DFT results

We ran HSE06 on r2SCAN geometries on a Zn atom (bonded to 4 O; 3.85 Å from the defect) at an O vacancy holding one H (charge +1; as H on metal; the missing O was bonded to 1 In, 1 Ga and 2 Zn; nearest metals Zn at 1.8 Å, In at 2.2 Å, Zn at 2.3 Å, Zn at 3.0 Å and Ga at 3.1 Å) in InGaZnO4 (amorphous, quench rate = 3 K/ps) (remark: such values missed their lab check; a learned potential made the glass) and found that its ⁶⁷Zn NQCC (C_Q) is -13.2 MHz.